{"compound": "cubic cesium sodium thallium bromide (Cs2NaTlBr6)", "space_group": "Fm-3m", "method": "r2SCAN + spin-orbit coupling", "electronic band gap at the r2SCAN+SOC level [eV]": 1.21}
{"compound": "tetragonal barium nickel gold nitride (Ba2NiAuN)", "space_group": "P4/mmm", "method": "hybrid DFT (HSE06)", "theoretical band gap Eg [eV]": 0.00}
{"compound": "pucherite (bismuth vanadium tetraoxide)", "method": "r2SCAN shifted to the HSE06 gap", "refractive index at 589 nm for light polarized along a": 2.47, "n (E ∥ b, λ = 589 nm)": 2.43, "n (E ∥ c, λ = 589 nm)": 2.50, "experiment": "refractive index = 2.41 (pucherite, orthorhombic, at 671 nm, least principal value, lithium line)"}
{"compound": "tetragonal Mg-Ta-Pd compound MgTaPd14", "space_group": "P4/mmm", "method": "DFT (r2SCAN)", "mean atoms-in-molecules (AIM) basin volume for Mg [Å3]": 5.3, "mean atoms-in-molecules (AIM) basin volume for Ta [Å3]": 12.6, "mean atoms-in-molecules (AIM) basin volume for Pd [Å3]": 15.9}